When monoclinic Nb2W3Mo2 [C2/m] is calculated with r²SCAN, the ρλ figure of merit along the worst transport axis is 10.2 ×10⁻¹⁶ Ω m². When monoclinic BaMgWF7 [P21/c] is calculated with HSE, the theoretical energy gap is 3.96 eV.